Computed values

Ta2WZrC4 (Cmmm) by DFT-PBEsol → Debye temperature (elastic) 616.5 K
ordered Mg$_{0.4}$Hg$_{0.4}$Zn$_{0.2}$S (R3m, no. 160) by DFT-PBEsol (remark: doubtful) → average ε$_{∞}$ 6.679, average κ$_{L}$ at 300 K 2.585 W/mK, lattice thermal conductivity κ$_{⊥}$ (normal to c) at 300 K 3.377 W/mK, lattice thermal conductivity κ$_{L}$ along c at 300 K 1.002 W/mK, directionally averaged lattice thermal conductivity at 300 K without isotope scattering 2.635 W/mK, n$_{avg}$ (long-wavelength limit, mean over directions) 2.584